Calculations on hexagonal In1 N2 S1 Ti4 (space group P-6m2) with DFT (r2SCAN) yield an imaginary dielectric function ε_2 (interband only) at 0.5 eV of 54, an imaginary dielectric function ε_2 (interband only) at 0.75 eV of 33, an imaginary dielectric function ε_2 (interband only) at 1 eV of 29, an imaginary dielectric function ε_2 (interband only) at 1.25 eV of 31, an imaginary dielectric function ε_2 (interband only) at 1.5 eV of 23 and an imaginary dielectric function ε_2 (interband only) at 2 eV of 20.

Calculations on Ti2Co6C (space group Fm-3m) with DFT (r2SCAN) yield an imaginary dielectric function ε_2 (interband only) at 3 eV of 21 and an imaginary dielectric function ε_2 (interband only) at 5 eV of 10.